Calculated properties

We ran HSE06 on r2SCAN geometries on an In atom (bonded to 6 O; 3.65 Å from the defect) at interstitial H (charge -1; as a hydroxyl; nearest metals In at 2.7 Å, In at 2.8 Å, Zn at 2.9 Å, In at 3.2 Å and In at 3.3 Å) in amorphous In-Ga-Zn oxide (In:Ga:Zn = 10:1:1) (remark: such values missed their lab check, which had only other elements; a learned potential made the glass; it may ionize in a larger cell; metals trap two of the electrons, and in HSE06 such forms are almost never as stable as charge +1) and found that its ¹¹⁵In quadrupole coupling C_Q (eQV_zz/h) is 290 MHz.